Simulation summary

aqueous oxidation of the Si-Si bond of SiH-Si under the dimer of a nine-atom cage cut from Si(100) and capped with H (a cluster model of silicon) by peracetic acid, 3 further explicit waters, etchant at 1 mol/L, an alternative to the lowest path found, one-step oxidation; PBE0-D3(BJ)/SMD//B3LYP-D4 (remark: this method missed its lab check); free energy of activation ΔG_act (25 °C, max. rise from reactants or any prior minimum): 100.0 kJ/mol
single W adatom on one layer of pseudomorphic Rh on Ir(111); r2SCAN+rVV10 (remark: the program warned about an electronic state; the added element's arrangement is assumed); nearest-neighbour distance to Rh at the saddle point for the most facile hop: 2.23 Å; height h at the TS of the most favorable hop, above the top atom of the clean surface: 1.62 Å; Bader charge in the transition state (TS) of the easiest hop: 0.73 e; adatom spin moment magnitude (Hirshfeld) at the lowest-barrier hopping saddle point: 0.00 μ_B
luzonite Ga3AlAs4 (P-43m), Si on As's site, an ordered alloy, in the growth that favours it most, with chemical potentials relative to the elements of 0 eV for Si and -0.9 eV for As; r2SCAN with HSE06 band edges (remark: not checked against measurements); ΔEf(q = 0) with the Fermi energy at the VBM: 1.16 eV; ΔEf(q = -1) with the Fermi energy at the VBM: 1.27 eV; formation energy with the Fermi level at midgap: 0.43 eV
w-aluminium nitride, hafnium substituting for aluminum next to scandium substituting for aluminum, charge -1, spin 1, about Cs symmetry, nucleus: Al with 4 N at 1.88 to 1.90 Å, 5.39 Å from the atom with the most spin, mean of 2 alike; HSE06 (remark: the isotropic part lacks core polarization); ²⁷Al isotropic hyperfine coupling constant: 4.72 MHz; axial part b of the aluminum-27 hyperfine interaction (A∥ = A_iso + 2b): 0.32 MHz
otherwise H-covered Si(110), band of the bend of SiH bonded to three Si (4 modes per cell) at the reacting site after the step SiH2Cl2(g) → SiH2Cl* + Cl* (at two bonded surface atoms (bare Si and bare Ge)), 1.3 nm² cell; r2SCAN+rVV10 (remark: the product may have lower forms); harmonic vibrational frequency (intensity-weighted average): 628 1/cm; harmonic wavenumber with deuterium substituted for hydrogen: 468 1/cm
monoclinic ZrO2 (P21/c), Ga on Zr's site next to Nb on Zr's site, charge +1, spin 1/2, about C1 symmetry, nucleus: O with 3 Zr at 2.04 to 2.18 Å, 2.94 Å from the atom with the most spin; r2SCAN on HSE06 geometries (remark: a lower, rearranged state exists; in a test radical the isotropic part was over 25% off the all-electron value); isotropic part of the ¹⁷O hyperfine tensor: -5.35 MHz; uniaxial hyperfine constant b of the oxygen-17 nucleus (A∥ = a + 2b): -5.58 MHz
LiF(100) slab, ligand transfer F* + SiI(CH3)3 → I* + SiF(CH3)3, which hands I to a top Li atom (originally bonded to 5 F), 1.18 nm² cell; transition-state theory on ωB97M-V//r2SCAN+rVV10 (remark: r2SCAN+rVV10 missed its lab check on barriers; the products lie above the transition state); log10 of the rate constant (s⁻¹) from the adsorbed state at 150 °C: -3.1; log10 of the rate constant (s⁻¹) from the adsorbed state at 250 °C: -0.1; log10 of the rate constant (s⁻¹) from the adsorbed state at 350 °C: 1.9
wurtzite GaN (P63mc), Mg on Ga's site next to P on N's site, charge 0, spin 1/2, about C3v symmetry, nucleus: Ga with 4 N at 1.94 to 1.95 Å, 4.6 Å from the atom with the most spin, mean of 6 alike; HSE06 (remark: the isotropic part lacks core polarization); gallium-69 hyperfine parameter along the principal axis of weakest coupling: -5.21 MHz; ⁶⁹Ga principal hyperfine coupling constant (second largest in magnitude): -7.54 MHz; principal value of A(⁶⁹Ga) with the greatest magnitude: -7.87 MHz
WC (P-6m2), Be migration by the vacancy mechanism, on C's site, paired with a vacancy of C; PBEsol on r2SCAN geometries (remark: not checked against measurements; activation energies built on it missed their lab check); barrier to migration parallel to the (001) plane: 2.99 eV; upper limit on the migration energy for diffusion in all three dimensions: 5.02 eV; E_saddle,max (solute hops) − E_min (solute–vacancy pair): 0.83 eV
clean AlAs(001)-c(4×4)β, reaction H2S(g) → SH* + H* (dissociative adsorption) at the two atoms of one dimer (bare As and bare As), the dimer is the middle one of its block, 1.28 nm² cell; r2SCAN+rVV10 (remark: its k-points omit Γ, so the gap may be too wide); highest occupied level of the slab relative to the vacuum level before the reaction: -5.33 eV; slab ε_LUMO referenced to the vacuum level (before reaction): -4.15 eV
hydroxylated alpha-phase Al2O3 (0001) with 15.3 × 10¹⁴ bridging OH groups per cm², N atom (in a molecule with no bond to the surface; bonded to 2 H and C; accepting an H bond from O, donating an H bond to O) of intact adsorbed BuNH2, coverage 0.73 per nm²; PBEsol ΔSCF on r2SCAN+rVV10 geometries (remark: not checked against measurements); core-level N 1s binding-energy shift (relative to N bonded to 2 H and C in gaseous BuNH2): -0.91 eV
4H-carborundum, gallium substituting for silicon next to an oxygen interstitial defect, 4H polytype, charge 0, spin 1/2, on the quasi-cubic site of Si, about Cs symmetry, nucleus: O with 1 C at 1.35 Å, 1 Si at 1.65 Å and 1 Ga at 2.01 Å, part of the defect, 1.35 Å from the atom with the most spin; DD-PBE0 on HSE06 geometries; isotropic part of the ¹⁷O hyperfine tensor: -26.3 MHz; uniaxial hyperfine constant b of the oxygen-17 nucleus (A∥ = a + 2b): -17.4 MHz; nuclear quadrupole coupling constant of ¹⁷O: 8.08 MHz; atomic spin population (Voronoi partitioning): 0.096 electrons
substitutional P on an Mo site at the coincidence interface between tetragonal MoSi2(110) and O-terminated α-quartz SiO2(0001), one solute atom per 1.59 nm², matched at 9:7 surface cells, rotated by 19°, SiO2 strained by 4.4% and 4%; PBEsol (remark: not checked against measurements; an idealized interface, with no sites tried inside the SiO2; the partner has distorted); E_seg at the most stable segregation site, relative to a substitutional site in bulk MoSi2 (negative if bound): -6.32 eV
zinc blende gallium monoarsenide (F-43m), zirconium substituting for gallium, charge 0, spin 1/2, about D2 symmetry, nucleus: Ga with 4 As at 2.44 to 2.46 Å, 4.05 Å from the atom with the most spin, mean of 4 alike; DD-PBE0 on HSE06 geometries (remark: the isotropic part lacks core polarization); isotropic hf interaction constant a of ⁶⁹Ga: 124 MHz; ⁶⁹Ga anisotropic hyperfine parameter b (A∥ = a + 2b): 2.22 MHz
non-crystalline In-Zn oxide of metal composition In:Zn = 1:2, O atom (bonded to 1 In and 3 Zn; 2.95 Å from the defect) at an O vacancy (charge +2; the missing O was bonded to 1 In and 3 Zn; nearest metals Zn at 1.8 Å, In at 2.5 Å, Zn at 2.5 Å, Zn at 2.6 Å and In at 3.3 Å); r2SCAN (remark: not checked against measurements; a learned potential made the glass; includes a lasting rearrangement of the glass; without the cell's charged background, about 0.2 eV higher per unit of positive charge; with the core hole its sign may differ); ΔEB(O 1s, initial state) with respect to the pristine-film O average: 0.36 eV; ΔEB(O 1s, initial state) with respect to the same site in the defect-free cell: 0.39 eV
CdI2-type hafnium(IV) sulfide, titanium interstitial defect; DD-RSH-CAM (remark: this charge state isn't settled); shortest Ti–S bond length, q = +4: 2.31 Å; shortest Ti–S bond length, q = +3: 2.49 Å; shortest Ti–S bond length, q = +2: 2.55 Å; shortest Ti–S bond length, q = +1: 2.53 Å
near-interfacial O_i defect in the SiO2-on-4H-SiC(11-20) structure, 1.1 Å into the 4H-SiC from interface 2, bonded to 2 Si at charge 0, bonded to 2 Si at charge -2; r2SCAN (remark: one site in one model; its rebonding leaves an atom further out short of a bond; not converged with the cell's size; its depth differs with its charge; the same calculation in HSE06 missed its lab check); ε(-1/-2) − E_VBM, 4H-SiC: 1.87 eV
clean bixbyite Y2O3(111) surface, O atom (bonded to C, and to Y of the surface) of intact adsorbed HCOOH, coverage 0.52 per nm²; HSE06 ΔSCF on r2SCAN+rVV10 geometries (remark: its lab check passed, but had no case like this; at best metastable, as a reacted form is lower); BE(O 1s) relative to E_vac of the surface prior to adsorption (single-line experimental calibration): 535.31 eV; ΔBE(O 1s) vs. the substrate peak: 1.56 eV
clean (100) surface of germanium with p(2×2) ordering of buckled dimers, C atom (bonded to H and 2 C, and to Ge of the surface) of intact adsorbed pyrrole, coverage 0.78 per nm²; r2SCAN ΔSCF on r2SCAN+rVV10 geometries; BE(C 1s) relative to E_vac of the surface prior to adsorption (single-line experimental calibration): 289.83 eV
vitreous ZnSnO3, reaction Zn-O + NH3 → Zn-NH2 + H-O of one molecule with one Zn-O bond, at one 1.91 Å bond picked as typical, with the attacked Zn bonded to 4 O, and the leaving O to 2 Zn and 1 Sn at angles of 103° and 117° to the bond; r2SCAN+rVV10 (remark: barely checked against measurements; a learned potential made the glass; other bonds change too; probably about 0.2 eV too low, to judge by coupled cluster on molecules; the search is unsure in glasses with a metal; includes a lasting rearrangement of the glass); reaction barrier measured from the free molecule and the empty glass: 1.56 eV
atomic H adsorbed on Ru(10-15) precovered with 1.2 cymene per nm², 1.69 nm² cell, cymene: p-cymene; RPBE//rev-vdW-DF2 (remark: the same calculation in rev-vdW-DF2 missed its lab check on clean surfaces; the clean surface's cell may differ in width); change in adsorbate binding energy from the clean surface (positive = weakened, negative = strengthened): -0.21 eV
splitting of adsorbed SiH3Cl into adsorbed SiH3 and one chlorine adatom on Si-terminated TaSi2(10-12) with silicon predeposited at an areal density of 11.8 atoms/nm², 1.53 nm² cell; harmonic transition-state theory on RPBE//rev-vdW-DF2; log10 of the reverse rate constant in s⁻¹ at 300 °C, per site at unit coverages: -4.6; log10 of the reactive sticking probability at 300 °C: -10.9
a shorted capacitor of tetragonal (P4mm) PbTiO3 (001) between Co-ended CoAl(001) electrodes, 16 cation planes thick, ending in TiO2 below and PbO above, CsCl-type CoAl strained to fit the film, abrupt single-domain model, polarized toward the top interface; PBEsol with a finer k-mesh on r2SCAN+rVV10 geometries (remark: the same calculation in HSE06 missed its lab check; carriers spilled into the film in r2SCAN+rVV10, so barriers and fields reflect a pinned band edge, not the interface); conduction-band offset from the electrode Fermi level (P away from the interface): 0.66 eV; electron barrier height for polarization directed toward the interface: -0.14 eV; depth of the valence-band maximum below the electrode Fermi level (P away from the interface): 0.99 eV; p-type Schottky barrier with polarisation pointing towards the interface: 1.79 eV
trigonal lithium metaniobate, molybdenum interstitial defect; DD-RSH-CAM (remark: a lower state may be missing; less sure for a partly filled d or f shell; a charge may not be stable; the guest may have taken a host atom's site; this method missed its lab check); (+1/+2) charge transition level above the VBM: 5.05 eV; (+1/+2) charge transition level below the CBM: 1.14 eV